First-principles data

* the reaction CHN(CH)CH2CH2N* → CHN(CH)CH2CHN* + H* on Co/Si-terminated CoSi2(110): r2SCAN+rVV10//rev-vdW-DF2 (remark: not checked against measurements) reaction energy with each species adsorbed separately 0.83 eV
* H₂O₂ adsorbate on Rh(111) with an existing adlayer of 1.9 C5H4Me per nm², A = 1.57 nm²: RPBE//rev-vdW-DF2 (remark: the same calculation in rev-vdW-DF2 missed its lab check on clean surfaces) adsorption energy E_ads (negative = bound) -0.03 eV
* monoclinic hafnium dioxide, nitrogen–nitrogen complex (N(O)–N(O)), energetically preferred configuration in each charge state: HSE06 (remark: the supercell may bias an open shell's anisotropy; not checked against measurements) strain derivative of the defect formation energy, dE_f/dε, for biaxial tension in the (001) plane, q = +3, E_F at the VBM -11 meV/%, dE_f/dε (uniaxial stress ∥ [100], tensile ε > 0, q = +3, E_F = E_VBM) 30 meV/%
* MoF₄ adsorbed on the Si-terminated Mo₃Si(110) surface precovered with 17.7 Si atoms/nm², A = 1.35 nm²: r2SCAN+rVV10//rev-vdW-DF2 (remark: the same calculation in rev-vdW-DF2 missed its lab check on clean surfaces; the surface itself rearranges; the search may have missed a lower arrangement of the layer) adsorption energy E_ads (negative = bound) -2.02 eV
* hydrogen-occupied oxygen vacancy (one H) in a-In-Ga-Mg-O, metal atomic ratio In:Ga:Mg = 1:1:1, site mean: r2SCAN + transition-state theory (remark: a learned potential made the glass; not checked against measurements) log10 of the hop rate (s⁻¹) for the lowest-barrier jump of metal-bound H to form a hydroxyl, charge state +1, 100 °C -0.1, log10 of the hop rate (s⁻¹) for the lowest-barrier jump of metal-bound H to form a hydroxyl, charge state +1, 250 °C 3.7, log10 of the hop rate (s⁻¹) for the lowest-barrier jump of metal-bound H to form a hydroxyl, charge state +1, 400 °C 5.9
* germanium in Fd3̄m, no. 227, C on an interstitial site at the Shockley partial with a 30° angle between Burgers vector and dislocation line, Burgers vector 1/6⟨112⟩, line along ⟨110⟩, glide plane (111), core structure: glide set, with its core atoms paired along the line, one defect per 16.1 Å of line: HSE06 on r2SCAN geometries (remark: not checked against measurements; an electronic state is unsure) ground-state charge of the core-segregated defect with E_F at the middle of the band gap -1 e, ground-state charge of the defect in bulk material away from the dislocation, E_F at the middle of the band gap 0.00 e, core-site defect level (0/-1) above bulk E_v 0.33 eV, Fermi level above the bulk VBM at which the defect in the bulk changes between charge states +1 and 0 0.32 eV, Fermi level above the bulk VBM at which the defect in the bulk changes between charge states 0 and -1 0.70 eV
* bare Pt(111), O atom (bonded to C, and to Pt of the surface; accepting an H bond from O) of intact adsorbed acetylacetone (enol), coverage 0.94 per nm²: RPBE ΔSCF on r2SCAN+rVV10 geometries (remark: not checked against measurements) core-level O 1s binding-energy shift (relative to O bonded to C in gaseous Hacac, after adding the adsorbate-free surface's work function) -1.32 eV
* rhombohedral perovskite lanthanum aluminum oxide, vacancy–silicon complex (V(Al)–Si(Al)), charge -2, C1 symmetry, local vibrational mode: the only one: r2SCAN (remark: its lab check passed, but had no case like this; may lie within the host's longitudinal optical band) harmonic vibrational frequency 797 cm⁻¹, harmonic wavenumber for ²⁸Si → ³⁰Si isotopic substitution at the Si atom of the defect 794 cm⁻¹